Calculated properties

1. Mo3Si (Pm-3n), Mo-site Bi, chemical potentials bounded by the elemental phases or spontaneous vacancy formation, competing compounds not considered: PBEsol on r²SCAN geometries (remark: not checked against measurements) Bi impurity formation energy in the Mo-rich limit, referenced to bulk Bi 4.97 eV, Bi impurity formation energy in the Si-rich limit, referenced to bulk Bi 4.47 eV
2. a Si vacancy near the interface of SiO2 on relaxed Si0.25Ge0.75(001), 1.0 Å into the Si0.25Ge0.75 from interface 1, at a site bonded to 1 Ge + 1 O + 2 Si: HSE06 (remark: one site in one model; a nearby site is lower; a lower state of another sort isn't counted; includes a wider rearrangement of the stack; its rebonding leaves an atom further out short of a bond; this method missed its lab check) (0/-1) charge transition level above the VBM of Si0.25Ge0.75 0.24 eV, depth of the (0/-1) level below the Si0.25Ge0.75 conduction band minimum 0.60 eV, Et − Ev (0/-1), a-SiO2 4.59 eV, CTL (0/-1) depth below the a-SiO2 CBM 2.88 eV
3. As dangling bond backed by one each of Al, Ga and In, with an S atom added, near the interface of Al2O3 on As-terminated In0.5Ga0.5As(001), 0.8 Å from interface 2 on the In0.5Ga0.5As side, bottom As-terminated In0.5Ga0.5As(001) surface in contact with Al2O3: r2SCAN (remark: one site in one model; the defect moves or rebonds away from this site; the site was built around H, so may be tight; a lower structure may be missing; the passivant also bonds to other atoms; a nearby site is lower; a lower state of another sort isn't counted; not checked against measurements) passivation reaction energy (negative if exothermic) exchanging atoms with orthorhombic S8 (Fermi level at mid-gap of In0.5Ga0.5As) -0.61 eV, passivation reaction energy (negative if exothermic) from H2S, releasing H2 (Fermi level at mid-gap of In0.5Ga0.5As) -0.33 eV
4. InN (P63mc) with Sn on 6.25% of the In sites (2.0×10²¹ cm⁻³), periodic array of neutral dopants, at the undoped r2SCAN lattice, no spin-orbit coupling: HSE06 on r²SCAN geometries (remark: this method missed its lab check) computed Eg(doped) − Eg(undoped), taken between host-like band edges -0.263 eV